First-principles data

ZnPtY(1 1 0) (I4mm), 5.0 Å film by revPBE -> electron work function 2.44 eV
SnGeSe4 (P2/m), sheet, 3 layers by optB86b-vdW -> electron work function 5.83 eV
MgP2TiS6 (C2), sheet, 2 layers by PBE+D3(BJ) (remark: not the ground state) -> electron work function 4.37 eV
ordered SnTe1.25S0.25Se0.5, freestanding sheet by PBEsol (remark: doubtful) -> electron work function 5.07 eV
BiSbSTe2, As dopant on a Te site (next to 3 Sb) in a sheet, 25% As by PBEsol (remark: doubtful: the k-mesh, or the interpolation on it, may be too coarse) -> electron work function 5.10 eV
Ta2ZrC3(0 0 1) (I4/mmm), 20.3 Å film by PBEsol -> electron work function 3.74 eV
Mg2Si, (110) thin film, about 11 Å thick, with Be for the outermost Mg by PBE -> electron work function 4.95 eV
VSnS4 (P2/m), sheet, 1 layer by LDA -> electron work function 6.06 eV
YLu(10-10) (R-3m), 5.0 Å film by PBE -> electron work function 3.11 eV
MoW2Si6(0 0 1) (C222), 6.6 Å film by PBE -> electron work function 4.26 eV
Fe2MoB4(0 0 1) (Immm), 12.5 Å film by PBEsol -> electron work function 4.70 eV
TaNbSe8 (P422), (100) surface, 12.0 Å film by LDA -> electron work function 5.47 eV